Simulation summary

With OFR2, we obtain for trigonal Pb2H2O2ClBr (space group #156) a theoretical smallest direct gap of 3.397 eV.
With TM, we obtain for hexagonal GaTi4B2S (space group #187) a density of electronic states g(E) within roughly 0.2 eV on either side of the Fermi level of 0.503 states/eV per atom.
Calculations on rhombohedral AlGaP2 (space group #160) (+0.75% equibiaxial strain in (0001)) with DFT-PBEsol yield a strain energy of 1.319 meV per atom and an average of the two in-plane principal stresses (tension taken as positive) of 1.399 GPa.
Calculations on trigonal HfZnN2 (space group #156) with rMS-RPBEl yield a theoretical smallest direct gap of 2.489 eV.
Calculations on Si2GeSn (space group Cm) (-1.5% uniaxial strain along [010], other dimensions held) with GFN1-xTB (tight binding) yield a wavenumber of the lowest-lying optical phonon at the Brillouin zone centre (negative if imaginary) of -27.45 1/cm.
With DFT-PBEsol, we obtain for orthorhombic Ti2BC (space group #38) a density of electronic states g(E) within roughly 0.4 eV on either side of the Fermi level of 0.393 states/eV per atom and a highest zone-center phonon frequency of the computed cell of 701.4 1/cm.
With DFT-PBEsol, we obtain for monoclinic Zn4SeS2Te (space group #8) (+1.2% uniaxial deformation along [100]) a cell volume per atom of 22.2 A^3/atom.
With hybrid DFT (HSE06), we obtain for orthorhombic In3BP4 (space group #38) a cell volume per atom of 21.8 A^3/atom.